Calculated properties

Formula	Space group	System	Functional	Result
SrPd2Ga5	Immm, #71	-	r2SCAN	heat of formation -0.56 eV atom⁻¹
LiMg6ScO8	P4/mmm, #123	-	r2SCAN	heat of formation -3.02 eV atom⁻¹
MoSi	P4/nmm, #129	single calcium impurity atom	r2SCAN	E_sol(Ca) 3.24 eV; Ca solution enthalpy at saturation 3.90 eV; volume change per Ca solute atom 11.7 Å3
RbGd2CuSe4	Cmcm, #63	-	r2SCAN+rVV10	largest atomic magnetic moment 6.97 Bohr magnetons; spontaneous magnetization 0.00 T; E(lowest non-FM order) − E(FM) -5 meV per magnetic atom